Calculated properties

formula & system & method & remark & result \\
\hline
methylated amorphous SiO2 with 2.8 Si-CH3/nm² and 1.4 OH/nm² (model of SiOCH) & bis(hexafluoroacetylacetonato)copper adsorbed on a full inhibitor layer of (dimethylamino)trimethylsilane (bound by SiMe3(NMe2) + H* → SiC3H9* + C2H7N; 0.7 per nm²), surface cell area 1.45 nm² & rev-vdW-DF2//r²SCAN+rVV10 & not checked against measurements; crowded by its periodic images; one patch of a glass that a learned potential made; the slab may have a lower form & E_ads of the molecule (negative = bound) -0.77 eV \\
non-crystalline Si3N4 with areal densities of 4.3 F and 4.3 NH per square nanometre & reaction F* + Hf(OtBu)4 → OtBu* + HfF(OtBu)3 (Hf(OtBu)4 = tetrakis(tert-butoxo)hafnium), 1.16 nm² periodic slab, gas held at 10 Pa & transition-state theory on rev-vdW-DF2//r²SCAN+rVV10 & this method missed its lab check on sticking probabilities; crowded by its periodic images; its edge-sharing tetrahedra may be unusually reactive; one patch of a glass that a learned potential made; the slab has a lower form; with estimated vibrations & log10 k_fwd (k_fwd in s⁻¹, adsorbed reactant) at 250 °C -0.9 \\
clean NiSi(010) (Pnma setting, b the shortest axis) & reaction [C6H5N]H* + Ru(EtCp)2 → [C6H5N]Ru(EtCp)* + EtCpH (Ru(EtCp)2 = bis(ethylcyclopentadienyl)ruthenium) at a full inhibitor layer of aniline (bound by aniline → C6H6N* + H*; 2.7 per nm²), less one molecule per cell,, 1.13 nm² periodic slab, gas held at 10 Pa & transition-state theory on rev-vdW-DF2//r²SCAN+rVV10 & not checked against measurements; crowded by its periodic images; from a constrained structure, not a true saddle; the slab has a lower form; with estimated vibrations & log10 k_fwd (k_fwd in s⁻¹, adsorbed reactant) at 250 °C -24.9 \\
clean (111) facet of Cu & reaction [C6H5N]H* + AlEt3 → [C6H5N]AlEt2* + C2H6 (AlEt3 = triethylaluminium) at a full inhibitor layer of aniline (bound by aniline → C6H6N* + ½ H2; 5.4 per nm²), surface cell area 1.48 nm² & r²SCAN+rVV10 & not checked against measurements; a lower path may exist; from a constrained structure, not a true saddle & saddle-point energy relative to the isolated reactants 4.47 eV; Ea from the adsorbed state 5.02 eV \\
TiN(111), with a full layer of O in the places of the next N, and H on one O in three, carrying the product of O-H* + MoOF4 → O-MoOF3* + HF & reaction MoOF3* + H2 → MoHOF2* + HF, 0.93 nm² cell & optB88-vdW//r²SCAN+rVV10 & not checked against measurements; the reference surface relaxed to a lower form & saddle-point energy relative to the isolated reactants 1.21 eV; adsorbed-product state energy with respect to the isolated reactants 0.91 eV; ΔE_rxn (separated reactants → separated products) 1.17 eV; desorption energy E_des of the gas-phase product 0.26 eV \\
monoclinic HfO2(001) (aminated, bridging NH2: 3.8 nm⁻², bridging OH: 3.8 nm⁻²) & reaction O-H* + MoCl5 → O-MoCl4* + HCl, surface cell area 1.06 nm² & r²SCAN+rVV10 & not checked against measurements; the slab has a lower form & adsorbed-product state energy with respect to the isolated reactants -1.55 eV; ΔE_rxn (separated reactants → separated products) -1.07 eV; desorption energy E_des of the gas-phase product 0.48 eV \\
amorphous Al2O3 with 7.2×10¹⁴ OH/cm² & reaction C10H23OSi* + H2 → C10H24OSi + H* at a full inhibitor layer of (dimethylamino)dimethyl(octyl)silane (bound by SiMe2(nOct)(NMe2) + H* → SiC10H23* + C2H7N; 2.7 per nm²), surface cell area 1.11 nm² & r²SCAN+rVV10 & crowded by its periodic images; one patch of a glass that a learned potential made; the slab has a lower form & transition-state Bader charge of the reacting Al atom 2.58 e; transition-state Bader charge of the reacting O atom -1.54 e \\
amorphous Ta2O5 with 4.7 OH per nm², carrying the product of O-H* + MoOCl4 → O-MoOCl3* + HCl & reaction MoOCl3* + H2 → MoHCl3(OH)*, 1.27 nm² cell, gas at 10 Pa & transition-state theory on HSE06-D3(BJ)//r²SCAN+rVV10 & not checked against measurements; one patch of a glass that a learned potential made; the precursor's own reaction is doubtful; the slab has a lower form; with estimated vibrations & log10 k_fwd (k_fwd in s⁻¹, adsorbed reactant) at 250 °C -9.1 \\
OH-terminated wz-CoO(0001), 5.7 bridge-bonded OH per nm², a model for cobalt's native oxide & tricarbonyl(cycloheptatriene)molybdenum adsorbed, 1.40 nm² periodic slab, gas held at 10 Pa & transition-state theory on HSE06-D3(BJ)//r²SCAN+rVV10 & not checked against measurements; includes a rearrangement of the surface; the adsorbed molecule has a nearly broken bond & log₁₀ of the equilibrium fractional surface coverage of the undissociated molecule at 250 °C, reactions excluded -2.2 \\
bare Ru(0001) & reaction [C5H14NSi]* + RuCpEt(CO)2 → Et* + [C5H14NSi]Ru(C5H5)(CO)2* (RuCpEt(CO)2 = dicarbonyl(cyclopentadienyl)(ethyl)ruthenium) at a full inhibitor layer of (dimethylamino)trimethylsilane (bound by SiMe3(NMe2) → SiC5H14N* + ½ H2; 1.9 per nm²), 1.57 nm² cell, gas at 10 Pa & transition-state theory on r²SCAN+rVV10 & not checked against measurements; from a constrained structure, not a true saddle; the final products' energy is unknown; with estimated vibrations & log10 of the net turnover frequency in s⁻¹ at 150 °C, neglecting competing reactions -36.5; log10 of the net turnover frequency in s⁻¹ at 250 °C, neglecting competing reactions -30.1; log10 of the net turnover frequency in s⁻¹ at 350 °C, neglecting competing reactions -25.7 \\
W(110) with a (2×1) array of threefold-coordinated O adatoms at a coverage of 0.5 ML & reaction MoOCl4 → MoOCl3* + Cl*, 1.13 nm² periodic slab, gas held at 10 Pa & transition-state theory on optB88-vdW//r²SCAN+rVV10 & r2SCAN+rVV10 missed its lab check on sticking probabilities; a structure isn't fully relaxed; with estimated vibrations & log10 of the rate constant of the reverse reaction in s⁻¹ at 250 °C 3.5; log10 of the reactive sticking probability at 250 °C 0.0 \\
bare Pt(111) & reaction MoO2(acac)2 → MoO2(acac)* + acac* (MoO2(acac)2 = bis(acetylacetonato)dioxomolybdenum), 1.67 nm² cell & optB88-vdW//r²SCAN+rVV10 & not checked against measurements; a structure isn't fully relaxed; its electronic state is in doubt & adsorbed-product state energy with respect to the isolated reactants -1.55 eV \\
Si(110), with one H on each top Si atom & reaction Si-H* + Ge2H6 → Si-GeH3* + GeH4, 1.25 nm² cell & optB88-vdW//r²SCAN+rVV10 & not checked against measurements & reaction energy (from the separated reactants to the separated products, with the product in its lowest form found) -0.08 eV \\
bare cubic TaN(100), distorted & reaction SiMe2(NMe2)2 → C6H17N2Si* + H* (by C-H scission, with the H going to the surface's N; SiMe2(NMe2)2 = bis(dimethylamino)dimethylsilane), 1.54 nm² periodic slab, gas held at 10 Pa & transition-state theory on optB88-vdW//r²SCAN+rVV10 & r2SCAN+rVV10 missed its lab check on sticking probabilities; a structure isn't fully relaxed; its electronic state is in doubt; the ideal slab's distortion is peculiar to this cell; the product can fall back, so it assumes a further step that takes 1 s; with estimated vibrations & log10 of the net turnover frequency in s⁻¹ at 150 °C, neglecting competing reactions -3.0; log10 of the net turnover frequency in s⁻¹ at 250 °C, neglecting competing reactions -2.2; log10 of the net turnover frequency in s⁻¹ at 350 °C, neglecting competing reactions -2.3; log10 of the net turnover frequency in s⁻¹ at 450 °C, neglecting competing reactions -4.2 \\
hydroxylated monoclinic ZrO2(-111) facet bearing 4.5 bridging OH groups per square nanometer & tricarbonyl(cycloheptatriene)molybdenum adsorbed, surface cell area 1.33 nm² & r²SCAN+rVV10 & not checked against measurements; a lower, reacted state exists; includes a rearrangement of the surface & E_ads of the molecule (negative = bound) -1.14 eV \\
bare Mo(110) versus amorphous Si3N4 with 4.3 F and 4.3 NH per nm² & initial uptake of bis(ethylbenzene)molybdenum with no inhibitor, precursor at 10 Pa & transition-state theory on rev-vdW-DF2//r²SCAN+rVV10 (no better than guessing on published processes) & this method missed its lab check on sticking probabilities; first steps on ideal surfaces, not a film's selectivity; one patch of a glass that a learned potential made; the slab has a lower form; this approach missed its lab check on selectivity; uptake on Mo(110) may be too high; uptake on fluorinated Si3N4 is rough & lg of the Mo(110)/fluorinated Si3N4 uptake rate ratio at 150 °C 21.9; lg of the Mo(110)/fluorinated Si3N4 uptake rate ratio at 250 °C 19.1; lg of the Mo(110)/fluorinated Si3N4 uptake rate ratio at 350 °C 17.1 \\
a-MoO3 surface (4.1 OH nm⁻²) representing the native oxide of molybdenum & reaction O-H* + Ru(EtCp)2 → O-Ru(EtCp)* + EtCpH (Ru(EtCp)2 = bis(ethylcyclopentadienyl)ruthenium) at a full inhibitor layer of butanethiol (bound by BuSH + OH* → C4H9S* + H2O; 4.1 per nm²), less one molecule per cell,, surface cell area 1.46 nm² & optB88-vdW//r²SCAN+rVV10 & not checked against measurements; a spectator ligand has slipped on or left its metal; its electronic state is in doubt; one patch of a glass that a learned potential made; other bonds change too & adsorbed-product state energy with respect to the isolated reactants 0.04 eV \\
bare W-terminated WC(0001) & tricarbonyl(2,3-dimethylbutadiene)ruthenium adsorbed, 0.88 nm² periodic slab, gas held at 10 Pa & transition-state theory on rev-vdW-DF2//r²SCAN+rVV10 & not checked against measurements & log₁₀ of the equilibrium fractional surface coverage of the undissociated molecule at 250 °C, reactions excluded 0.0 \\
amorphous WO3 with 4.1 OH per nm² (a model of tungsten's native oxide) & reaction C2H3O2* + H2 → AcOH + H* at a full inhibitor layer of acetic acid (bound by AcOH + OH* → C2H3O2* + H2O; 3.4 per nm²), 1.46 nm² cell & rev-vdW-DF2//r²SCAN+rVV10 & r2SCAN+rVV10 missed its lab check on layers' densities and losses; from a constrained structure, not a true saddle; one patch of a glass that a learned potential made; the reference surface relaxed to a lower form & Ea from the adsorbed state 1.10 eV; saddle-point energy relative to the isolated reactants 0.98 eV \\
clean (110) facet of Mo & reaction Ru(tmm)(CO)3 → Ru(tmm)(CO)2* + CO* (Ru(tmm)(CO)3 = tricarbonyl(trimethylenemethane)ruthenium) at a full inhibitor layer of trimethoxy(propyl)silane (bound by Si(nPr)(OMe)3 → SiC5H13O2* + CH2O* + ½ H2; 2.0 per nm²), 1.54 nm² periodic slab, gas held at 10 Pa & transition-state theory on rev-vdW-DF2//r²SCAN+rVV10 & not checked against measurements; from a constrained structure, not a true saddle; the inhibitors move aside, over an unknown barrier; the product can fall back, so it assumes a further step that takes 1 s; the top may be a constrained point on the way into the layer; with estimated vibrations & log10 of the net turnover frequency in s⁻¹ at 150 °C, neglecting competing reactions -9.3 \\
AlN(0001), with NH2 on three in four of the top Al atoms and NH3 on the rest, carrying the product of N-H* + MoCp2H2 → N-MoH2(C5H5)* + CpH & reaction MoH2(C5H5)* + H2 → MoH3* + CpH, 1.00 nm² periodic slab, gas held at 10 Pa & transition-state theory on HSE06-D3(BJ)//r²SCAN+rVV10 & not checked against measurements; the polar slab has an unscreened field; the precursor's own reaction is doubtful & EA (Arrhenius) for volatile product desorption at 250 °C 1.92 eV; log10 k in s⁻¹ for the product desorption step at 250 °C 0.7 \\
bare TiSi2(001) in the C54 phase & reaction C5H7O2* + H2 → Hacac + H* at a full inhibitor layer of acetylacetone (enol) (bound by Hacac → C5H7O2* + H*; 2.6 per nm²), surface cell area 1.57 nm² & RPBE//r²SCAN+rVV10 & r2SCAN+rVV10 missed its lab check on layers' densities and losses; from a constrained structure, not a true saddle; the slab has a lower form & Ea from the adsorbed state 1.13 eV; saddle-point energy relative to the isolated reactants 1.16 eV \\